Simulation summary

Calculations on a Si vacancy with added 2 H (charge -1; spin moment 1 μB; 3.4 Å into the Si from the interface; nearest its centre are H at 1.0 Å, H at 1.0 Å and Si at 2.3 Å) in a stack of Si(001)–SiO2 interface model 3 with PBEsol on HSE06 geometries (remark: atoms' shifts narrowly missed their lab check; one small model of the interface) yield a defect-induced Si 2p XPS binding energy shift in the initial-state approximation for the one atom of the higher-valued of 2 types located 3.7 Å from the center of the defect of -0.25 eV, an initial-state ΔBE(Si 2p) due to the defect (single atom, lower ΔBE of 2 site types 3.8 Å from defect center) of -0.38 eV, a defect-induced Si 2p XPS binding energy shift in the initial-state approximation for the one atom of the higher-valued of 2 types located 3.8 Å from the center of the defect of -0.31 eV, a mean defect-induced chemical shift of the silicon 2p binding energy (initial state, 2 atoms at 4.0 Å from the defect centre) of -0.35 eV, an initial-state shift in the 1s binding energy of one oxygen atom caused by the defect centered 4.0 Å away of -0.39 eV and a mean defect-induced chemical shift of the silicon 2p binding energy (initial state, 3 atoms at 4.1 Å from the defect centre) of -0.37 eV. Calculations on an N vacancy with added Cl (charge 0; 1.9 Å into the amorphous SiO2 from the interface; nearest its centre are Cl at 0.0 Å, Si at 2.1 Å and Si at 2.2 Å) in a stack of SiO2 over Si3N4 with PBEsol on HSE06 geometries (remark: atoms' shifts narrowly missed their lab check; one small model of the interface; atoms move off their sites) yield an initial-state shift in the 2p binding energy of one silicon atom caused by the defect centered 2.1 Å away of 1.33 eV, an initial-state shift in the 2p binding energy of one silicon atom caused by the defect centered 2.2 Å away of 1.27 eV, an initial-state shift in the 1s binding energy of one oxygen atom caused by the defect centered 2.7 Å away of -0.14 eV, an initial-state O 1s core-level shift (CLS) in binding energy due to the defect for a single atom at 2.8 Å from its centre (3rd highest in value of 3 inequivalent sites there) of 0.75 eV, a defect-induced chemical shift of the oxygen 1s binding energy (initial state, one atom, 2nd highest value among 3 environments at 2.8 Å from the defect centre) of 0.87 eV and a defect-induced O 1s BE shift without final-state effects (one atom 2.8 Å from the defect center, maximum signed value of the 3 site types there) of 0.96 eV. With PBEsol on HSE06 geometries, we obtain for a Si vacancy (charge -2; spin moment 2 μB; 5.3 Å into the 4H-SiC from the interface; nearest its centre are C at 2.0 Å, C at 2.1 Å and C at 2.1 Å) in a stack of SiO2/4H-SiC(11-20) (remark: atoms' shifts narrowly missed their lab check; one small model of the interface) an initial-state Si 2p core-level shift (CLS) in binding energy due to the defect for a single atom at 3.1 Å from its centre (3rd highest in value of 3 inequivalent sites there) of -1.26 eV, a defect-induced chemical shift of the silicon 2p binding energy (initial state, one atom, 2nd highest value among 3 environments at 3.1 Å from the defect centre) of -1.07 eV, an initial-state Si 2p binding-energy shift caused by the defect (mean over 5 atoms 3.1 Å from the defect's centre, the highest in value of 3 sorts there) of -0.85 eV and an initial-state shift in the 1s binding energy of one carbon atom caused by the defect centered 3.6 Å away of -0.82 eV. Calculations on a Si dangling bond (backed by one Ge, one O and one Si) with added F (charge 0; 0.2 Å into the amorphous SiO2 from the Si0.5Ge0.5/SiO2 interface at the channel's lower face; nearest its centre are F at 0.8 Å, Si at 0.8 Å and O at 2.0 Å) in a stack of HfO2/SiO2 dielectric stack on the (001) surface of Si0.5Ge0.5 constrained in plane to the Si lattice constant with PBEsol on HSE06 geometries (remark: atoms' shifts narrowly missed their lab check; one small model of the interface; the alloy is an ordered stand-in) yield an initial-state shift in the 2p binding energy of one silicon atom caused by the defect centered 0.8 Å away of 0.62 eV, an initial-state shift in the 1s binding energy of one oxygen atom caused by the defect centered 2.0 Å away of 0.10 eV, an initial-state shift in the 2p binding energy of one silicon atom caused by the defect centered 2.7 Å away of 0.02 eV, an initial-state shift in the 2p binding energy of one germanium atom caused by the defect centered 2.8 Å away of 0.02 eV, an initial-state shift in the 2p binding energy of one silicon atom caused by the defect centered 3.6 Å away of 0.05 eV and an initial-state shift in the 1s binding energy of one oxygen atom caused by the defect centered 3.7 Å away of -0.07 eV.